compound  symmetry  case  functional  lowest optical phonon at the zone centre (negative if imaginary) [cm⁻¹]  mean electronic relative permittivity  long-wavelength refractive index (mean over directions)  birefringence (extraordinary less ordinary index)
H6 Mg2 Sr1  #123  under 16 GPa pressure  DFT-PBEsol  -417.1  4.073  2.018  -0.147